DFT results

Within hybrid DFT (HSE06), an AlInAs2(100) [P-4m2] [zincblende (110)]/CdSnP2(110) [I-42d] heterostructure (remark: not checked against measurements) is found to have a valence-band edge of the film above that of the substrate of 0.21 eV and a conduction-band edge of the film above that of the substrate of 0.42 eV.

a CdCN2(01-12) [R-3m]/SiC(110) [F-43m] heterostructure was studied in r2SCAN+rVV10 with HSE06 band edges, where its valence-band edge of the film above that of the substrate equals -0.23 eV and its conduction-band edge of the film above that of the substrate equals 1.15 eV.